Relaxed structures from a DFT study of HCHO adsorbed on Mo(110) precovered with 6.2 I per nm²

They can include metastable forms and reference structures, such as a clean host or a free molecule. Learned potentials proposed many of the starting structures, and made any amorphous part.

A slab (CH2I7Mo64O), relaxed in rev-vdW-DF2 with the first 32 atoms held:
75
Lattice="10.9074 0 0 -3.6358 10.2836 0 0 0 22.5" pbc="T T F"
Mo 0 0 6
Mo 2.727 0 6
Mo 5.454 0 6
Mo 8.181 0 6
Mo -0.909 2.571 6
Mo 1.818 2.571 6
Mo 4.545 2.571 6
Mo 7.272 2.571 6
Mo -1.818 5.142 6
Mo 0.909 5.142 6
Mo 3.636 5.142 6
Mo 6.363 5.142 6
Mo -2.727 7.713 6
Mo 0 7.713 6
Mo 2.727 7.713 6
Mo 5.454 7.713 6
Mo 0.909 1.285 8.226
Mo 3.636 1.285 8.226
Mo 6.363 1.285 8.226
Mo 9.089 1.285 8.226
Mo 0 3.856 8.226
Mo 2.727 3.856 8.226
Mo 5.454 3.856 8.226
Mo 8.181 3.856 8.226
Mo -0.909 6.427 8.226
Mo 1.818 6.427 8.226
Mo 4.545 6.427 8.226
Mo 7.272 6.427 8.226
Mo -1.818 8.998 8.226
Mo 0.909 8.998 8.226
Mo 3.636 8.998 8.226
Mo 6.363 8.998 8.226
Mo 10.887 0.005 10.445
Mo -1.797 5.133 10.45
Mo -0.91 10.261 10.443
Mo 5.449 0.006 10.489
Mo 8.175 0 10.469
Mo 1.846 2.544 10.451
Mo 4.543 2.557 10.475
Mo 7.264 2.582 10.45
Mo 9.995 2.572 10.461
Mo 0.911 5.146 10.46
Mo 3.617 5.148 10.458
Mo 6.369 5.14 10.464
Mo -0.013 7.72 10.452
Mo 2.725 7.722 10.47
Mo 5.466 7.699 10.454
Mo 8.177 7.705 10.463
Mo 9.041 1.318 12.546
Mo 0.104 3.806 12.529
Mo 5.444 3.92 12.51
Mo 7.34 6.391 12.548
Mo 1.775 6.477 12.539
Mo -1.858 9.022 12.532
Mo 3.706 8.95 12.563
Mo 0.936 1.264 12.725
Mo 3.605 1.293 12.684
Mo 6.383 1.285 12.746
Mo 2.733 3.865 12.743
Mo -0.904 6.429 12.748
Mo 6.36 9 12.742
Mo 8.195 3.864 12.753
Mo 4.543 6.432 12.752
Mo 0.895 9.032 12.76
O 3.457 2.508 14.341
C 2.367 1.657 14.61
H 1.491 2.255 14.924
I 10.084 0.57 14.997
I 6.472 3.183 14.961
I -0.937 4.528 14.968
I 2.759 5.652 14.995
I 6.274 7.105 14.984
I -0.855 8.283 14.99
I 2.651 9.693 14.992
H 2.625 0.9 15.368

A slab (CH2I7Mo64O), relaxed in rev-vdW-DF2 with the first 32 atoms held:
75
Lattice="10.9074 0 0 -3.6358 10.2836 0 0 0 22.5" pbc="T T F"
Mo 0 0 6
Mo 2.727 0 6
Mo 5.454 0 6
Mo 8.181 0 6
Mo -0.909 2.571 6
Mo 1.818 2.571 6
Mo 4.545 2.571 6
Mo 7.272 2.571 6
Mo -1.818 5.142 6
Mo 0.909 5.142 6
Mo 3.636 5.142 6
Mo 6.363 5.142 6
Mo -2.727 7.713 6
Mo 0 7.713 6
Mo 2.727 7.713 6
Mo 5.454 7.713 6
Mo 0.909 1.285 8.226
Mo 3.636 1.285 8.226
Mo 6.363 1.285 8.226
Mo 9.089 1.285 8.226
Mo 0 3.856 8.226
Mo 2.727 3.856 8.226
Mo 5.454 3.856 8.226
Mo 8.181 3.856 8.226
Mo -0.909 6.427 8.226
Mo 1.818 6.427 8.226
Mo 4.545 6.427 8.226
Mo 7.272 6.427 8.226
Mo -1.818 8.998 8.226
Mo 0.909 8.998 8.226
Mo 3.636 8.998 8.226
Mo 6.363 8.998 8.226
Mo 9.976 2.574 10.429
Mo 9.076 5.137 10.449
Mo -2.709 7.699 10.436
Mo 0 7.727 10.449
Mo 2.717 7.734 10.428
Mo 2.713 0.009 10.467
Mo 5.451 0.007 10.463
Mo 1.814 2.567 10.47
Mo 4.546 2.57 10.48
Mo 7.263 2.571 10.464
Mo 0.927 5.129 10.453
Mo 3.639 5.147 10.47
Mo 6.349 5.151 10.466
Mo 5.458 7.712 10.48
Mo -3.633 10.279 10.48
Mo 4.559 10.275 10.462
Mo 6.408 1.253 12.549
Mo -0.917 6.432 12.49
Mo 0.84 1.351 12.565
Mo 2.748 3.841 12.65
Mo 8.148 3.877 12.562
Mo 4.459 6.47 12.565
Mo 6.442 8.943 12.552
Mo 0.881 9.02 12.562
Mo 9.091 1.305 12.742
Mo -0.036 3.819 12.704
Mo 1.843 6.474 12.704
Mo 3.617 8.993 12.741
Mo 3.628 1.286 12.75
Mo 5.45 3.864 12.751
Mo 7.279 6.419 12.758
Mo -1.81 8.995 12.759
O 1.42 4.781 14.019
C 2.399 4.088 14.792
I 1.863 0.525 14.994
I 5.397 1.968 15.002
I 9.307 3.219 15.019
I 5.58 5.782 14.994
I -1.84 7.086 14.997
I 1.887 8.15 15.022
I 5.347 9.717 14.959
H 1.937 3.285 15.378
H 3.003 4.789 15.38

A slab (CH2I7Mo64O), relaxed in rev-vdW-DF2 with the first 32 atoms held:
75
Lattice="10.9074 0 0 -3.6358 10.2836 0 0 0 22.5" pbc="T T F"
Mo 0 0 6
Mo 2.727 0 6
Mo 5.454 0 6
Mo 8.181 0 6
Mo -0.909 2.571 6
Mo 1.818 2.571 6
Mo 4.545 2.571 6
Mo 7.272 2.571 6
Mo -1.818 5.142 6
Mo 0.909 5.142 6
Mo 3.636 5.142 6
Mo 6.363 5.142 6
Mo -2.727 7.713 6
Mo 0 7.713 6
Mo 2.727 7.713 6
Mo 5.454 7.713 6
Mo 0.909 1.285 8.226
Mo 3.636 1.285 8.226
Mo 6.363 1.285 8.226
Mo 9.089 1.285 8.226
Mo 0 3.856 8.226
Mo 2.727 3.856 8.226
Mo 5.454 3.856 8.226
Mo 8.181 3.856 8.226
Mo -0.909 6.427 8.226
Mo 1.818 6.427 8.226
Mo 4.545 6.427 8.226
Mo 7.272 6.427 8.226
Mo -1.818 8.998 8.226
Mo 0.909 8.998 8.226
Mo 3.636 8.998 8.226
Mo 6.363 8.998 8.226
Mo 8.17 0.014 10.444
Mo 4.505 2.584 10.442
Mo 6.365 5.139 10.439
Mo 2.745 7.709 10.446
Mo 10.902 0.002 10.47
Mo -0.896 2.559 10.454
Mo 1.817 2.564 10.459
Mo 7.289 2.564 10.451
Mo -1.814 5.14 10.466
Mo 0.931 5.128 10.515
Mo 3.611 5.142 10.463
Mo -0.003 7.701 10.462
Mo 5.45 7.719 10.47
Mo 8.161 7.73 10.451
Mo -0.897 10.269 10.453
Mo 1.822 10.278 10.459
Mo 6.293 1.353 12.513
Mo 4.567 6.4 12.537
Mo 0.962 8.956 12.531
Mo 6.304 9.043 12.548
Mo 0.946 1.256 12.555
Mo 8.237 3.835 12.572
Mo 5.492 3.904 12.581
Mo -1.006 6.478 12.56
Mo 9.078 1.299 12.743
Mo -0.009 3.849 12.729
Mo 7.27 6.425 12.75
Mo 1.81 6.457 12.728
Mo -1.802 9.019 12.744
Mo 3.616 1.357 12.778
Mo 2.809 3.813 12.826
Mo 3.643 9.004 12.76
C 3.308 2.672 14.796
O 2.951 4.021 14.754
I 7.294 0.618 14.962
I -0.151 1.957 14.995
I 6.925 4.492 14.969
I 0.069 5.723 14.958
I 3.565 7.16 14.978
I 7.366 8.277 14.973
I -0.029 9.707 14.975
H 4.337 2.539 15.176
H 2.575 2.089 15.367

A slab (CH2I7Mo64O), relaxed in rev-vdW-DF2 with the first 32 atoms held:
75
Lattice="10.9074 0 0 -3.6358 10.2836 0 0 0 22.5" pbc="T T F"
Mo 0 0 6
Mo 2.727 0 6
Mo 5.454 0 6
Mo 8.181 0 6
Mo -0.909 2.571 6
Mo 1.818 2.571 6
Mo 4.545 2.571 6
Mo 7.272 2.571 6
Mo -1.818 5.142 6
Mo 0.909 5.142 6
Mo 3.636 5.142 6
Mo 6.363 5.142 6
Mo -2.727 7.713 6
Mo 0 7.713 6
Mo 2.727 7.713 6
Mo 5.454 7.713 6
Mo 0.909 1.285 8.226
Mo 3.636 1.285 8.226
Mo 6.363 1.285 8.226
Mo 9.089 1.285 8.226
Mo 0 3.856 8.226
Mo 2.727 3.856 8.226
Mo 5.454 3.856 8.226
Mo 8.181 3.856 8.226
Mo -0.909 6.427 8.226
Mo 1.818 6.427 8.226
Mo 4.545 6.427 8.226
Mo 7.272 6.427 8.226
Mo -1.818 8.998 8.226
Mo 0.909 8.998 8.226
Mo 3.636 8.998 8.226
Mo 6.363 8.998 8.226
Mo 9.067 5.159 10.447
Mo 0.014 7.711 10.447
Mo 7.271 10.255 10.421
Mo 2.727 0.01 10.472
Mo 5.439 0.018 10.454
Mo 8.183 0.001 10.472
Mo -0.909 2.569 10.474
Mo 1.806 2.572 10.476
Mo 4.544 2.57 10.474
Mo 7.286 2.565 10.46
Mo 0.904 5.135 10.472
Mo 3.65 5.123 10.455
Mo 6.362 5.138 10.469
Mo 2.728 7.718 10.462
Mo 5.435 7.716 10.46
Mo 8.178 7.71 10.459
Mo 1.891 6.424 12.512
Mo 7.214 6.462 12.544
Mo -1.769 8.964 12.535
Mo 3.578 9.05 12.537
Mo 9.192 1.243 12.553
Mo 3.623 1.31 12.563
Mo 5.49 3.817 12.553
Mo -0.06 3.967 12.565
Mo 4.535 6.401 12.741
Mo 0.905 9.005 12.75
Mo 0.899 1.242 12.753
Mo 6.36 1.3 12.751
Mo 2.678 3.843 12.791
Mo 8.213 3.859 12.755
Mo -0.916 6.45 12.756
Mo 6.369 8.989 12.75
O 1.148 3.936 14.317
C 1.418 2.581 14.481
H 0.42 2.036 14.635
I 4.697 0.568 15.022
I 8.191 1.996 14.997
I 4.405 4.502 15.009
I 8.225 5.732 14.987
I 0.839 7.093 14.967
I 4.609 8.304 14.973
I -2.732 9.581 15.037
H 2.056 2.37 15.354
